DFT results

WC predicts that AlZrHf (space group P6_3/mmc, No. 194) has a theoretical band gap of 0.00 eV.

hybrid DFT (HSE06) predicts that GaCuRhCa2 (space group Imm2, No. 44) (at 0.5 GPa) has a N(E) within ~0.2 eV of EF of 0.365 states/eV per atom.